Simulation summary

Q: What does PBEsol give for the barium titanium tin sulfide Ba2TiSnS6 [R-3] (remark: doubtful: the cell and its end members may not have kept one structure)?
A: The mixing energy relative to BaSnS3 and BaTiS3 in the R-3c structure is 27.89 meV/atom.